First-principles data

1. Cd2SSe (space group P-4m2), P substituting for Se, 1 in 8: DFT (PBEsol) substitution energy 1.98 eV
2. InGaPSb (space group P-4m2), Ge substituting for Sb (next to 4 Ga), 1 in 8: DFT-LDA (remark: doubtful: it includes the strain energy of another functional's geometry) substitution energy 0.38 eV
3. In3Te4 (space group R-3m), Rh substituting for In (site 2 of 2), 1 in 12: r²SCAN+rVV10 substitution energy 0.24 eV
4. MgIr2Sn2 (space group P2/c, monoclinic), Sb_Sn center (4-fold site), 1 out of 12: PET-OMat-S (machine-learned potential) substitution energy 0.18 eV
5. MnNi3 (space group P6_3/mmc, hexagonal), Fe_Mn center, 1 out of 6: DFT (PBEsol) substitution energy -0.13 eV
6. L11 PtCu (space group R-3m, rhombohedral), Ag_Pt center, 1 out of 16: r²SCAN+SOC (remark: doubtful: it includes the strain energy of another functional's geometry) substitution energy 0.76 eV
7. Mg4Pd2Sn5 (space group P2/m, monoclinic), Cd_Sn center (site 2 of 3), 1 out of 15: DFT (PBEsol) (remark: doubtful) substitution energy 0.01 eV
8. chalcopyrite CdSiAs2 (space group I-42d), Sc substituting for Cd, 1 in 8: vdW-DF2 (remark: doubtful) substitution energy -0.83 eV
9. TiPd2Sb (space group P4/mmm, tetragonal), As_Sb center, 1 out of 8: rMS-RPBEl (remark: doubtful: it includes the strain energy of another functional's geometry) substitution energy 0.05 eV
10. 4H-germanium (space group P6_3/mmc, hexagonal), Te_Ge center (site 2 of 2), 1 out of 72: r²SCAN+rVV10 (remark: doubtful) substitution energy 1.64 eV
11. PtNi2CuAl4 (space group P4mm, tetragonal), Cd_Al center (next to 6 Al and 8 Ni), 1 out of 16: DFT (r2SCAN) substitution energy 1.61 eV
12. Ba2PtPdGa6 (space group R-3m, rhombohedral), Al_Ga center, 1 out of 18: MACE-MPA-0 (machine-learned potential) substitution energy -0.05 eV